Calculated properties

A Zn atom occupying a Tl lattice site ($\mathrm{Zn_{Tl}}$) in Tl$_2$ZrBr$_6$ (C2/m, monoclinic) (substitution level 1/8) was studied in r²SCAN, where its substitutional energy equals 2.21 eV.
Within BEEF-vdW, Ag substituting for Ti (13-fold site) in ZrTi4Ir (C2/m) (1 in 24) (remark: doubtful: it includes the strain energy of another functional's geometry) is found to have a substitutional energy of 0.68 eV.
Within AM05, a substitutional Bi impurity at the Ir site in NbIr3 (Pm-3m) (1/24 substitution) (remark: doubtful: it includes the strain energy of another functional's geometry) is found to have a substitutional energy of 3.20 eV.
Within LDA, a C atom occupying a N lattice site ($\mathrm{C_{N}}$) in InGaNAs (Pmc2$_1$, orthorhombic) (substitution level 1/8) (remark: doubtful: it includes the strain energy of another functional's geometry) is found to have a substitutional energy of 3.08 eV.
Within r2SCAN+SOC, C substituting for B in Mg2Sc2Ir4B (I4/mmm) (1 in 4) (remark: doubtful: it includes the strain energy of another functional's geometry) is found to have a substitutional energy of 1.51 eV.
Within LDA, a Sn atom occupying a Nb lattice site ($\mathrm{Sn_{Nb}}$) in CsNbCl$_6$ (R$\bar{3}$m, rhombohedral) (substitution level 1/4) (remark: doubtful: it includes the strain energy of another functional's geometry) is found to have a substitutional energy of 3.47 eV.
An Al atom occupying a Cd lattice site ($\mathrm{Al_{Cd}}$) in Rb$_2$MgCdF$_6$ (P4/mmm, tetragonal) (substitution level 1/4) was studied in r2SCAN+D3(BJ)-ATM, where its substitutional energy equals -2.15 eV.
Within r²SCAN, a Ca atom occupying a Mg lattice site ($\mathrm{Ca_{Mg}}$) (next to 2 Ir, 5 La, 4 Mg and 1 Rh) in Mg$_4$La$_2$IrRh (Amm2, orthorhombic) (substitution level 1/12) is found to have a substitutional energy of 0.52 eV.
Within HSE06, C substituting for N in Zr3AlN2 (P63/mmc) (1 in 12) is found to have a substitutional energy of 1.59 eV.
A Sb atom occupying a Mg lattice site ($\mathrm{Sb_{Mg}}$) in MgCu$_2$O$_3$ (Pmmn, orthorhombic) (substitution level 1/8) was studied in r2SCAN+SOC (remark: doubtful), where its substitutional energy equals 3.88 eV.
Within N12, a P atom occupying a N lattice site ($\mathrm{P_{N}}$) in CuNO$_3$ (R$\bar{3}$c, rhombohedral) (substitution level 1/8) is found to have a substitutional energy of -5.21 eV.
A P atom occupying a Se lattice site ($\mathrm{P_{Se}}$) (next to 1 Ta and 2 W) in Ta$_2$NbWSe$_8$ (Pmm2, orthorhombic) (substitution level 1/16) was studied in r²SCAN (remark: doubtful: it includes the strain energy of another functional's geometry), where its substitutional energy equals 1.26 eV.
Ga substituting for Si (site 2 of 2) in ScSi2NbO8 (I-4) (1 in 4) was studied in r²SCAN, where its substitutional energy equals 4.62 eV.
Within r2SCAN+SOC, Sr substituting for La in LaNi2Al3 (P6/mmm) (1 in 9) is found to have a substitutional energy of 1.28 eV.
A Sr atom occupying an Y lattice site ($\mathrm{Sr_{Y}}$) in CaYIn$_6$ (P4/mmm, tetragonal) (substitution level 1/4) was studied in PBEsol, where its substitutional energy equals 0.60 eV.
A Pd atom occupying a Zn lattice site ($\mathrm{Pd_{Zn}}$) in Ba$_2$ZnO$_3$ (C2/c, monoclinic) (substitution level 1/4) was studied in MACE-MPA-0+D3(BJ) (machine-learned potential), where its substitutional energy equals 2.85 eV.
Within LDA, Co substituting for Ge (site 1 of 2) in Ge3Te4 (R-3m) (1 in 12) (remark: doubtful: it includes the strain energy of another functional's geometry) is found to have a substitutional energy of -0.34 eV.
A N atom occupying an O lattice site ($\mathrm{N_{O}}$) in tetragonal SrCuO$_2$ (substitution level 1/16) was studied in r2SCAN+rVV10, where its substitutional energy equals 4.70 eV.
Within SevenNet-0 (machine-learned potential), an Au atom occupying a Cu lattice site ($\mathrm{Au_{Cu}}$) in Zr$_5$CuSb$_3$ (P6$_3$/mcm, hexagonal) (substitution level 1/4) is found to have a substitutional energy of -0.09 eV.
Within PET-OMat-S (machine-learned potential), a Na atom occupying a Ca lattice site ($\mathrm{Na_{Ca}}$) in CaFe$_2$Ni$_3$ (P6/mmm, hexagonal) (substitution level 1/6) is found to have a substitutional energy of 1.59 eV.
Pb_Mn in Al4 Mn3 O12 Y1 (Im-3) (1 of 6 replaced) was studied in WC (remark: not the ground state; doubtful: it includes the strain energy of another functional's geometry), where its substitutional energy equals 3.52 eV.
A Cd atom occupying an Y lattice site ($\mathrm{Cd_{Y}}$) in SrYF$_5$ (C2/c, monoclinic) (substitution level 1/4) was studied in PBEsol, where its substitutional energy equals 10.87 eV.
Within r2SCAN+D3(BJ), Tl substituting for Ga (site 1 of 2) in InGa3Al2As6 (C2) (1 in 12) is found to have a substitutional energy of 1.17 eV.
A Ge atom occupying a Ga lattice site ($\mathrm{Ge_{Ga}}$) in GaAl$_3$N$_4$ (P2$_1$, monoclinic) (substitution level 1/4) was studied in PBEsol, where its substitutional energy equals 2.82 eV.